Cd substituting for Au in NiAu4Cu2 in I4/mmm (25% Cd) was studied in PBEsol, where its density of states within about 0.4 eV of the Fermi level equals 0.433 states/eV per atom.
A substitutional selenium impurity at the oxygen site in Ti₆O in P3̄1c (1 out of 6) was studied in r2SCAN, where its lattice constant a equals 5.132 Å, its lattice constant c equals 9.640 Å, its mean distance from the doped site to its 6 nearest neighbours equals 2.388 Å and its change in volume per atom equals 3.185 %.
Ge₃NO₄F₃ in R3 was studied in HSE06, where its calculated band gap equals 2.82 eV.
Within rVV10, K substituting for Hf (13-fold site) in Hf3Te2 in I4/mmm (1 in 15) is found to have a density of states within about 0.4 eV of the Fermi level of 0.564 states/eV per atom.
Cu substituting for Ag (site 1 of 2) in MnAu12Ag3 in P4/mmm (1 in 6) was studied in PBEsol, where its density of states within about 0.4 eV of the Fermi level equals 0.344 states/eV per atom, its spin polarisation near the Fermi level equals -12.32 %, its net spin moment of the cell equals 9.057 μB and its largest spin moment on one atom equals 4.174 μB.
LaPd₄B in P6/mmm was studied in PBEsol, where its density of states within about 0.4 eV of the Fermi level equals 0.366 states/eV per atom.
The (110) surface of InSb-IV in Cmcm (13.0 Å film) was studied in MS1, where its work function equals 4.47 eV. As measured, InSb (F-43m) has a work function of 4.75 eV (single crystal, (110) face, n-type).
A neutral gallium monovacancy (site 5 of 5) in Ga₅AlN₆ in Pm (24-atom supercell, referenced to the pure elements) was studied in rMS-RPBEl (remark: doubtful: it includes the strain energy of another functional's geometry), where its defect formation energy equals 6.31 eV.